Computed values

Compound; System; Theory; Remark; Electronic energy of the transition state relative to the separated reactants (Si-O forms, Si-Si breaks and H transfer) [kJ/mol]
reaction SiH(SiH3)2-SiH3 + H2O (Si-Si cleavage, aqueous, Si cluster model); 1 extra explicit H2O, pure water, direct path, no adduct; ωB97M-V/SMD//B3LYP-D4; "this method missed its lab check; a structure keeps a stray imaginary mode"; 124.7